Computed values

the reaction Al(CH3CH(CH2)CH3)* → Al* + CH3CH(CH2)CH3* on Al/Cu-terminated η2-CuAl(001) (axes b < c < a) was studied in rev-vdW-DF2 (remark: the barrier may be too low, as DFT didn't follow the whole path), where its aluminum-carbon distance in the activated complex (bond being broken) equals 2.63 Å, its modulus of the imaginary harmonic frequency of the transition structure on a rigid slab equals 16 cm^-1, its q_ads(TS), net Bader charge equals -0.49 e and its zero-point energy correction to the forward activation energy equals -0.03 eV. the reaction Al(C2H5)2(acac)* → Al(C2H5)(acac)* + C2H5* on Al-terminated NiAl(100) (acac: acetylacetonate) was studied in rev-vdW-DF2, where its aluminum-carbon distance in the activated complex (bond being broken) equals 2.13 Å, its modulus of the imaginary harmonic frequency of the transition structure on a rigid slab equals 58 cm^-1, its q_ads(TS), net Bader charge equals -1.91 e and its zero-point energy correction to the forward activation energy equals 0.01 eV. the reaction Al(CH3CH(CH2)CH3)I* → AlI* + CH3CH(CH2)CH3* on Al/Cu-terminated θ-CuAl2(101) was studied in rev-vdW-DF2, where its aluminum-carbon distance in the activated complex (bond being broken) equals 2.60 Å, its modulus of the imaginary harmonic frequency of the transition structure on a rigid slab equals 101 cm^-1, its q_ads(TS), net Bader charge equals -0.13 e and its zero-point energy correction to the forward activation energy equals -0.03 eV. Al(CH₃)₃* → Al(CH₃)₂* + CH₃* on Rh(211) precovered with 5.6 Cl atoms/nm² (1.07 nm² cell) was studied in rev-vdW-DF2 (remark: the saddle has no imaginary mode on a rigid slab; the layer rearranges into a higher form than its reference, and a lower one may exist), where its aluminum-carbon distance in the activated complex (bond being broken) equals 2.97 Å, its q_ads(TS), net Bader charge equals 1.22 e and its zero-point energy correction to the forward activation energy equals -0.01 eV.